According to r2SCAN+rVV10, a Si atom (in Cl5Si2; bonded to 2 Cl and Si, and to O of the surface) of the adsorbed product of the step O-H* + Si2Cl6 → O-Si(SiCl3)Cl2* + HCl (SiCl3 = trichlorosilyl) on rutile SnO2(110) bearing terminal and bridging OH at 4.7 and 4.7 nm⁻² respectively (surface coverage 0.78 nm⁻²) (remark: the product may have lower forms) has a Si-Cl bond length (min) of 2.04 angstrom, a longest Si-Cl bond distance of 2.07 angstrom, a bond distance R(Si–Si) of 2.33 angstrom, a Si–O bond length to the surface of 1.60 angstrom and a height above the topmost non-hydrogen atom of the adsorbate-free surface of 1.5 angstrom.